Within DFT-PBE, SnNi4Lu in F-43m (-1% biaxial strain in the (001) plane) is found to have a density of states within about 0.2 eV of the Fermi level of 0.842 states/eV per atom.

MoWN2 in Pmm2 (+2% biaxial strain in the (001) plane) was studied in DFT-PBEsol, where its density of states within about 0.2 eV of the Fermi level equals 0.526 states/eV per atom, its mean Fermi velocity equals 5.387 10⁵ m/s, its energy relative to the unstrained cell equals 19.40 meV/atom and its mean in-plane stress, positive in tension equals 15.26 GPa.

Within DFT-r2SCAN, CuCo in Cmmm (at 10 GPa) is found to have a density of states within about 0.2 eV of the Fermi level of 0.667 states/eV per atom, a mean Fermi velocity of 4.352 10⁵ m/s, a spin polarisation near the Fermi level of -59.34 % and a largest spin moment on one atom of 1.809 μB.

Within rSCAN, orthorhombic SnAg3 is found to have a density of states within about 0.2 eV of the Fermi level of 0.264 states/eV per atom.